Q: What does LAK on r2SCAN geometries give for a Zn atom (bonded to 4 O at 1.92 to 2.02 Å) in amorphous InGaZnO4 (cooled at 3 K/ps) (defect-free, quenched sample 1) (remark: such values missed their lab check; a learned potential made the glass)?
A: The ⁶⁷Zn quadrupolar coupling constant C_Q is 13.8 MHz.

Task: estimate the PW6B95-D3(BJ)//ωB97X-D3(BJ) result for the gas-phase reaction HfCpCl3 + C6H5OH → Hf(OC6H5)CpCl2 + HCl (second reactant: a molecular model of a phenolic hydroxyl; surface modeled: an oxidised carbon mask, or a resist) (remark: not checked against measurements).
Answer: enthalpy of reaction at 298 K 10.6 kJ/mol